Calculations on interstitial Cr in TiTaN2 (space group I41/amd) (an ordered alloy) with RPBE on r2SCAN geometries (remark: not checked against measurements) yield a solution energy (against bulk Cr) of 5.99 eV.
Calculations on a manganese-for-nickel substitution in Ni3Si (space group Pm-3m, No. 221) (Δμ_i ≤ 0 and vacancy E_f ≥ 0 as the only bounds on the rich limits, no limits from other compounds) with r2SCAN (remark: not checked against measurements) yield a solution energy (Ni-rich, Mn from bulk Mn) of 0.10 eV and a solution energy (Si-rich, Mn from bulk Mn) of -0.48 eV.
With optB86b-vdW on r2SCAN geometries, we obtain for Be on Al's site in Ni2Al3 (space group P-3m1) (the lowest of the inequivalent sites, rich limits set by the pure elements or spontaneous vacancies, ignoring other compounds) (remark: not checked against measurements) a solution energy (Ni-rich, Be from bulk Be) of -0.13 eV and a solution energy (Al-rich, Be from bulk Be) of 0.90 eV.
Calculations on tin at an interstitial site in Ti2AlC (space group P63/mmc, No. 194) with RPBE on r2SCAN geometries (remark: not checked against measurements; it pushes an atom of Al off its site) yield a solution energy (against bulk Sn) of 0.41 eV.
With r2SCAN, we obtain for an additional manganese atom in the amorphous InGaZnO4 matrix (charge state +4, E_F at midgap, averaged over the lowest-energy site of each cell) (remark: not checked against measurements; a learned potential made the glass) a solution energy (against bulk Mn) of -3.56 eV and a solution energy (against a free Mn atom) of -6.79 eV.
Calculations on a germanium-for-zirconium substitution in ZrN (space group Fm-3m, No. 225) with PBEsol on r2SCAN geometries (remark: not checked against measurements) yield a solution energy (against bulk Ge and bulk Zr) of 5.36 eV.
With DD-PBE0 on r2SCAN geometries, we obtain for an additional lanthanum atom in the amorphous Al3O3N matrix (charge state +3, E_F at midgap, averaged over the lowest-energy site of each cell) (remark: not checked against measurements; a learned potential made the glass) a solution energy (against a free La atom) of -6.86 eV.
Calculations on interstitial Ir in Ti (space group P63/mmc) with optB86b-vdW on r2SCAN geometries (remark: not checked against measurements) yield a solution energy (against bulk Ir) of 0.30 eV.
Calculations on a palladium-for-titanium substitution in Ti2CN (space group I41/amd, No. 141) (ordered phase of the alloy) with PBEsol on r2SCAN geometries (remark: not checked against measurements) yield a solution energy (against bulk Pd and bulk Ti) of 6.10 eV.
Calculations on carbon at an interstitial site in MoP (space group P-6m2, No. 187) (minimum-energy position, for CH4 decomposing to dissolved C and free H2) with RPBE on rescaled r2SCAN geometries (remark: not checked against measurements) yield a solution energy (without zero-point energy) of 5.14 eV and a solution energy (with zero-point energy from r2SCAN) of 4.59 eV.
Calculations on an isolated Sn atom dissolved in a-SiO2 (OH:Si = 1:6) (charge state +2, E_F at midgap, averaged over the lowest-energy site of each cell) with r2SCAN+rVV10 on r2SCAN geometries (remark: not checked against measurements; the glass is a bond-switching model) yield a solution energy (against bulk Sn) of 1.87 eV and a solution energy (against a free Sn atom) of -1.51 eV.
Calculations on an extra Rh atom in amorphous Al3O3N (charge +1, Fermi level at mid-gap, mean over cells' lowest sites) with PBEsol on r2SCAN geometries (remark: not checked against measurements; a learned potential made the glass) yield a solution energy (against bulk Rh) of 2.53 eV and a solution energy (against a free Rh atom) of -4.15 eV.
With r2SCAN, we obtain for interstitial Zr in a-SiN:H with 20 at.% H (charge state +2, E_F at midgap, averaged over the lowest-energy site of each cell) (remark: not checked against measurements; the glass is a bond-switching model) a solution energy (against bulk Zr) of 0.27 eV and a solution energy (against a free Zr atom) of -5.40 eV.
Calculations on one triplet O2 molecule in amorphous ZrSiO4 (at one cell's lowest site, centred 2.43 Å from the nearest atom of the undisturbed glass, closest contact O to O 2.44 Å) with r2SCAN on r2SCAN+rVV10 geometries (remark: not checked against measurements; a learned potential made the glass; the search can miss sites where the gas takes an electron or reacts) yield a solution energy (from the free gas, negative if bound) of 0.45 eV.
With PBEsol on r2SCAN geometries, we obtain for an iridium-for-nitrogen substitution in Ti2N (space group P42/mnm, No. 136) (Δμ_i ≤ 0 and vacancy E_f ≥ 0 as the only bounds on the rich limits, no limits from other compounds) (remark: not checked against measurements) a solution energy (Ti-rich, Ir from bulk Ir) of 2.78 eV and a solution energy (N-rich, Ir from bulk Ir) of 7.20 eV.
Calculations on P bound to the Ti vacancy in TiC (space group Fm-3m, No. 225) (P coordinated by 4 C, host C off-site, including the vacancy formation energy, μ_P from P2(g), μ_Ti of elemental Ti) with r2SCAN (remark: not checked against measurements) yield a solution energy (without zero-point energy) of 4.17 eV and a solution energy (with zero-point energy) of 4.24 eV.